Simulation summary

compound, space group, theory, remark, hole mass (harmonic mean over directions) [m_e]
BaSe2S, Cc, LDA, doubtful: it relaxed to a cell whose proportions differ from the given one's by over 8%, 0.549
ordered Sc0.2In0.8N, No. 119, r2SCAN, -, 0.613